At the PBE level, an ultrathin sheet of HfSn2Se6 in C2/m (2-layer) shows a hole mass (harmonic mean over directions) of 0.272 m_e.
At the PBE level, ZrTiN2Cl2 in Pmm2 (remark: doubtful) shows a hole mass (harmonic mean over directions) of 0.447 m_e.
According to LDA, In2AlGaP3As in Amm2 has a hole mass (harmonic mean over directions) of 0.161 m_e.
According to LDA, As2SSe2 in Cm has a hole mass (harmonic mean over directions) of 0.323 m_e.
According to LDA, a sheet of SnSSe in P21/m (2 layers) has a hole mass (harmonic mean over directions) of 0.411 m_e.
At the r2SCAN+D3(BJ) level, In2AlGaO6 in R3 (remark: doubtful) shows a hole mass (harmonic mean over directions) of 1.877 m_e.
According to PBE+D3(BJ), Na2Li2Se3S in P3m1 has a hole mass (harmonic mean over directions) of 1.312 m_e.
At the rev-vdW-DF2 level, β-zirconium nitride chloride shows a hole mass (harmonic mean over directions) of 0.941 m_e.
At the PW91 level, InGaBAlP4 in Pm shows a hole mass (harmonic mean over directions) of 0.259 m_e.
At the PBEsol level, ZrSiO4 in P2 (remark: doubtful) shows a hole mass (harmonic mean over directions) of 2.916 m_e.
At the PBE+D3(BJ) level, In3Al2GaS2Se4 in Cm shows a hole mass (harmonic mean over directions) of 0.306 m_e and an energy of mixing from In3Ga3S2Se4 and In3Al3S2Se4 in the Cm structure of -0.858 meV/atom.
According to PBEsol, Be3Zn3Se3Te2S in P31m has a hole mass (harmonic mean over directions) of 0.377 m_e, a shear modulus (Hill average) of 34.36 GPa, a Young's modulus (Hill average) of 87.70 GPa, a highest zone-centre vibration of the computed cell of 500.0 cm⁻¹, a Poisson's ratio (Hill average) of 0.276 and a longitudinal speed of sound in a polycrystal of 4.729 km/s.
At the LDA level, In2SeS in R3m shows a hole mass (harmonic mean over directions) of 0.116 m_e.
According to optB88-vdW, HfZrS3Se in Cm has a hole mass (harmonic mean over directions) of 0.552 m_e.
At the PBEsol level, Li4BaN2 in I41/amd shows a hole mass (harmonic mean over directions) of 2.063 m_e.
At the PBEsol level, Na6I5Cl in C2/m shows a hole mass (harmonic mean over directions) of 0.832 m_e and an energy of mixing from NaCl and NaI in the Fm-3m structure of 16.00 meV/atom.
At the rSCAN level, Li2BiSbO6 in R3 (remark: doubtful) shows a hole mass (harmonic mean over directions) of 3.143 m_e.
According to rev-vdW-DF2, ScGe2SbS5 in P3m1 has a hole mass (harmonic mean over directions) of 1.258 m_e.
At the AM05 level, CsKAg2O2 in Immm (remark: doubtful) shows a hole mass (harmonic mean over directions) of 3.165 m_e.
According to LDA (VWN), a sheet of WMoTe4 in Pmma (1 layer) has a hole mass (harmonic mean over directions) of 0.550 m_e.
According to RPBE, In3AlGa2P3As3 in Cm has a hole mass (harmonic mean over directions) of 0.122 m_e.
According to r2SCAN, Mg2CdZnO4 in Amm2 has a hole mass (harmonic mean over directions) of 2.345 m_e, a shear modulus (Hill average) of 29.31 GPa, a Young's modulus (Hill average) of 81.05 GPa, a Poisson's ratio (Hill average) of 0.383 and a longitudinal speed of sound in a polycrystal of 5.859 km/s.
According to PBE+D3(BJ), an ultrathin sheet of P-gold monobromide (4-layer) (remark: doubtful) has a hole mass (harmonic mean over directions) of 0.503 m_e.
According to PBEsol, Zn12SeSTe10 in P1 has a hole mass (harmonic mean over directions) of 0.211 m_e and an energy of mixing from Zn6SeTe5 and Zn6STe5 in the C2 structure of 0.205 meV/atom.
According to PBE+D3, InGa2Al2P5 in Imm2 has a hole mass (harmonic mean over directions) of 0.287 m_e.
According to LDA, Ge2SSe in P2_1/m has a hole mass (harmonic mean over directions) of 0.438 m_e.
According to PBEsol, In4AlGa3P8 in P3m1 has a hole mass (harmonic mean over directions) of 0.242 m_e and an energy of mixing from InGaP2 and InAlP2 in the P3m1 structure of 1.042 meV/atom.
At the PBE level, In2Ga2MgCdO8 in Pm shows a hole mass (harmonic mean over directions) of 1.895 m_e.
According to r2SCAN+D4, B12AsP in R3m (remark: doubtful) has a hole mass (harmonic mean over directions) of 0.593 m_e.
At the revPBE level, Si3Ge3N8 in R-3m shows a hole mass (harmonic mean over directions) of 0.661 m_e and an energy of mixing from Ge3N4 and Si3N4 in the Fd-3m structure of 72.93 meV/atom.
According to PBEsol+U, Ca2CrMoO8 in I-4m2 (remark: doubtful) has a hole mass (harmonic mean over directions) of 7.468 m_e.
According to PBEsol, In3Al2P2As3 in Cm has a hole mass (harmonic mean over directions) of 0.149 m_e, a shear modulus (Hill average) of 33.59 GPa, a Young's modulus (Hill average) of 86.26 GPa, a Poisson's ratio (Hill average) of 0.284 and a Vickers hardness (empirical estimate) of 5.072 GPa.